Crystal  Symmetry  Functional  Magnitude of CQ(N) [MHz]  Highest nuclear quadrupole resonance frequency of nitrogen [MHz]
Ti₄Bi₂N  I4/mmm  r²SCAN  0.985  0.739